First-principles data

| formula | symmetry | case | method | remark | result |
|---|---|---|---|---|---|
| SnZrGe2Si2N8 | Pm, no. 6 | boron on the germanium site (site 1 of 2), 1 of 6 replaced | HSE06+D3(BJ) | - | net spin magnetization integrated over the cell 1 Bohr magnetons; maximum atom-resolved spin moment 0.404 Bohr magnetons |
| 2H-aluminum nitride | - | zinc on the aluminum site, 1 of 24 replaced | DFT-PBEsol | - | net spin magnetization integrated over the cell 0.924 Bohr magnetons; maximum atom-resolved spin moment 0.211 Bohr magnetons |
| ordered Mg0.4Zn0.6O | Cm, no. 8 | iron on the zinc site (site 2 of 3), 1 of 9 replaced | SCAN | - | net spin magnetization integrated over the cell 4.087 Bohr magnetons; maximum atom-resolved spin moment 3.590 Bohr magnetons |
| hexagonal cadmium selenide | - | phosphorus on the selenium site, 1 of 18 replaced | DFT-PBEsol | doubtful | net spin magnetization integrated over the cell 0.198 Bohr magnetons; maximum atom-resolved spin moment 0.034 Bohr magnetons |
| Sn2SiGeO8 | Immm, no. 71 | neutral tin vacancy, 24-site supercell | DFT-PBE | doubtful: the moment doesn't fit the electron count, so bands are partly filled on this k-mesh | net spin magnetization integrated over the cell 2.376 Bohr magnetons; maximum atom-resolved spin moment 0.450 Bohr magnetons |
| zinc silicon nitride | R3m, no. 160 | neutral nitrogen self-interstitial, 28-site supercell | RPBE+D3 | doubtful | net spin magnetization integrated over the cell 0.245 Bohr magnetons; maximum atom-resolved spin moment 0.014 Bohr magnetons |
| NiN2O6 | Pa-3 | neutral N vacancy, 36-atom cell | DFT-PBE | - | net spin magnetization integrated over the cell 9 Bohr magnetons; maximum atom-resolved spin moment 1.585 Bohr magnetons |
| Zn2SiO4 | I-42d | Au substituting for Zn, 1 in 8 | DFT-PBE | - | net spin magnetization integrated over the cell 1 Bohr magnetons; maximum atom-resolved spin moment 0.453 Bohr magnetons |
| MgZnW2O8 | P2, no. 3 | neutral tungsten vacancy (site 2 of 2), 24-site supercell | LDA+U | - | net spin magnetization integrated over the cell 5.998 Bohr magnetons; maximum atom-resolved spin moment 1.016 Bohr magnetons |
| Li2TaNbO6 | R3, no. 146 | neutral niobium vacancy, 40-site supercell | PW91 | - | net spin magnetization integrated over the cell 5 Bohr magnetons; maximum atom-resolved spin moment 0.595 Bohr magnetons |
| ordered CdS0.2Te0.8 | Cm, no. 8 | neutral cadmium vacancy (site 4 of 5), 30-site supercell | DFT-r2SCAN | doubtful | net spin magnetization integrated over the cell 0.216 Bohr magnetons; maximum atom-resolved spin moment 0.046 Bohr magnetons |
| LiAlSn2O6 | R3 | neutral Sn vacancy (site 1 of 2), 40-atom cell | DFT-PBEsol | - | net spin magnetization integrated over the cell 3.999 Bohr magnetons; maximum atom-resolved spin moment 0.521 Bohr magnetons |
| La2Zr2O7 | Fd-3m | Hf substituting for La, 1 in 8 | DFT-PBEsol | - | net spin magnetization integrated over the cell 0.998 Bohr magnetons; maximum atom-resolved spin moment 0.126 Bohr magnetons |
| 2H-copper indium oxide | - | neutral copper vacancy, 32-site supercell | PBEsol+U | - | net spin magnetization integrated over the cell 1 Bohr magnetons; maximum atom-resolved spin moment 0.149 Bohr magnetons |
| SiGe2N4 | I-42d | neutral N interstitial, 28-atom cell | DFT-PBEsol | - | net spin magnetization integrated over the cell 1 Bohr magnetons; maximum atom-resolved spin moment 0.300 Bohr magnetons |
| TlScS2 | P63/mmc, no. 194 | tin on the scandium site, biaxial ε∥ = +1% on (0001), doping level 1/8 | DFT-PBEsol | doubtful: the moment doesn't fit the electron count, so bands are partly filled on this k-mesh | net spin magnetization integrated over the cell 0.576 Bohr magnetons; maximum atom-resolved spin moment 0.092 Bohr magnetons |
| chromatite (calcium chromate) | - | neutral oxygen vacancy, 36-site supercell | r2SCAN+rVV10 | - | net spin magnetization integrated over the cell 2 Bohr magnetons; maximum atom-resolved spin moment 1.297 Bohr magnetons |
| ScSbO4 | I-4, no. 82 | fluorine on the oxygen site, with 6.25% fluorine | DFT-PBE | - | net spin magnetization integrated over the cell 1 Bohr magnetons; maximum atom-resolved spin moment 0.227 Bohr magnetons |
| ordered In0.25Ga0.75N | Amm2, no. 38 | neutral indium vacancy, -0.5% biaxial strain in the (010) plane (cubic {110}), 32-atom supercell | DFT-PBE | - | net spin magnetization integrated over the cell 3.001 Bohr magnetons; maximum atom-resolved spin moment 0.470 Bohr magnetons |
| SrSnN2 | P4/nmm, no. 129 | niobium on the tin site, 1 of 8 replaced | DFT-PBEsol | doubtful: the moment doesn't fit the electron count, so bands are partly filled on this k-mesh | net spin magnetization integrated over the cell 0.664 Bohr magnetons; maximum atom-resolved spin moment 0.286 Bohr magnetons |
| ordered In0.5Al0.5O | P63/mmc, no. 194 | platinum on the indium site, 1 of 8 replaced | DFT-PBEsol | doubtful | net spin magnetization integrated over the cell 0.250 Bohr magnetons; maximum atom-resolved spin moment 0.009 Bohr magnetons |
| LaB2O4Cl | P-1 | Co substituting for B (site 1 of 2), 1 in 8 | DFT-PBEsol | - | net spin magnetization integrated over the cell 4 Bohr magnetons; maximum atom-resolved spin moment 2.498 Bohr magnetons |
| manganese(II) sulfide | R-3m, no. 166 | arsenic on the sulfur site, 1 of 14 replaced | DFT-PBEsol | doubtful | net spin magnetization integrated over the cell 0.006 Bohr magnetons; maximum atom-resolved spin moment 4.464 Bohr magnetons |
| ordered Ge1.5Si1.5N4 | Cc, no. 9 | indium on the germanium site (site 3 of 3), 1 of 6 replaced | DFT-PBE | doubtful: the moment doesn't fit the electron count, so bands are partly filled on this k-mesh | net spin magnetization integrated over the cell 0.500 Bohr magnetons; maximum atom-resolved spin moment 0.119 Bohr magnetons |
| ordered Mg0.8Zn0.2O | C2/m, no. 12 | silver on the magnesium site (site 1 of 2), 1 of 12 replaced | DFT-r2SCAN | - | net spin magnetization integrated over the cell 1 Bohr magnetons; maximum atom-resolved spin moment 0.421 Bohr magnetons |
| CdHgSTe | R3m, no. 160 | antimony on the tellurium site, 1 of 7 replaced | DFT-HSE06 | doubtful | net spin magnetization integrated over the cell 2.996 Bohr magnetons |
| Na2Cu2TeO6 | C2/m | neutral Cu vacancy, 33-atom cell | DFT-r2SCAN | - | net spin magnetization integrated over the cell 1 Bohr magnetons; maximum atom-resolved spin moment 0.667 Bohr magnetons |
| PdCd3 | Pm-3m, no. 221 | cobalt on the palladium site, 1 of 8 replaced | DFT-PBEsol | doubtful | net spin magnetization integrated over the cell 0.618 Bohr magnetons; maximum atom-resolved spin moment 0.770 Bohr magnetons |
| ordered Ag2S0.5Se0.5 | Amm2, no. 38 | bismuth on the sulfur site, 1 of 4 replaced | DFT-PBE | doubtful | net spin magnetization integrated over the cell 0.075 Bohr magnetons; maximum atom-resolved spin moment 0.012 Bohr magnetons |
| ordered Ba0.25Sr0.75F2 | Pm-3m, no. 221 | neutral fluorine vacancy, 24-site supercell | DFT-r2SCAN | - | net spin magnetization integrated over the cell 1 Bohr magnetons; maximum atom-resolved spin moment 0.034 Bohr magnetons |
| Al2NP | P3m1, no. 156 | germanium on the phosphorus site, 1 of 9 replaced | DFT (LDA) | doubtful: the moment doesn't fit the electron count, so bands are partly filled on this k-mesh | net spin magnetization integrated over the cell 0.653 Bohr magnetons; maximum atom-resolved spin moment 0.063 Bohr magnetons |
| PbPTe3 | - | sulfur on the phosphorus site in a sheet, 1 of 6 replaced | DFT-PBEsol | doubtful | net spin magnetization integrated over the cell 0.500 Bohr magnetons; maximum atom-resolved spin moment 0.050 Bohr magnetons |